Computed values

## rhombohedral ordered Sn₀.₅Ge₀.₅S₀.₅Te₀.₅ [R3m], (11-20) face, 6.2 Å thick layer
DFT (LDA) results
electron affinity: 4.4 eV

## tetragonal ferrous selenide [P4/nmm], sheet, N = 3 layers
DFT-PBE results
remark: doubtful
density of states within about 0.2 eV of the Fermi level: 0.741 states/eV per atom

## cubic zinc(II) selenide
DFT (LDA) results
remark: doubtful
static dielectric constant: 10
observed: static permittivity 9.1 (unclamped)

## rhombohedral Al₂CTe [R3m], (11-20) face, 10.8 Å thick layer
PBE0 results
electron affinity: 3.4 eV

## wurtzite cuprous chloride [P6₃mc]
SevenNet-l3i5 (machine-learned potential) results
formation energy: -0.4 eV/atom
observed: CuCl (zincblende, F-43m): formation enthalpy -134.7 kJ/mol (298 K)

## triclinic Cd₈ZnHg₃S₂Se₁₀ [P1]
DFT-r2SCAN results
formation energy: -0.6 eV/atom

## LiIrGa₂, (110) film, ~8 Å thick, outermost Li replaced by Cd
RPBE results
density of states within about 0.2 eV of the Fermi level: 0.424 states/eV per atom

## Ti3AlO6 [R3]
MACE-MPA-0 (machine-learned potential) results
volume: 10 Å³/atom

## cubic CaMg₃F₈ [Pm-3m]
PW91 results
calculated band gap: 6.2 eV

## monoclinic AgIn [C2/m], (100) face, 7.2 Å thick layer
DFT-r2SCAN results
surface energy: 0.6 J/m2

## rutile MgF2 [P42/mnm], neutral Mg vacancy, 24-atom cell
DFT-r2SCAN results
remark: doubtful
net spin moment of the cell: 2 μB
largest spin moment on one atom: 0.419 μB

## spinel MgRh₂O₄, neutral magnesium vacancy, 28-atom supercell, referenced to the pure elements
DFT (LDA) results
remark: doubtful: it includes the strain energy of another functional's geometry
formation energy: 5.0 eV

## Sn3PbS2Se2, sheet
DFT-PBEsol results
mean distance to the nearest neighbour: 2.642 Å
height between the outermost atoms: 2.901 Å
lattice constant a: 8.291 Å
lattice constant b: 8.518 Å
mean distance from Sn to its 3 nearest neighbours: 2.741 Å
mean distance from Pb to its 3 nearest neighbours: 2.837 Å

## NdGaO3 [R-3c]
MACE-MPA-0 (machine-learned potential) results
highest zone-centre vibration of the computed cell: 676.6 cm⁻¹

## tetragonal CoNiAl₂ [P4/mmm], (110) face, 8.2 Å thick layer
DFT-PBE results
work function: 4.8 eV

## monoclinic Cr₂TiS₄ [C2/m], (001) face, 10.6 Å thick layer
AM05 results
magnetic moment: 0.4 μB/atom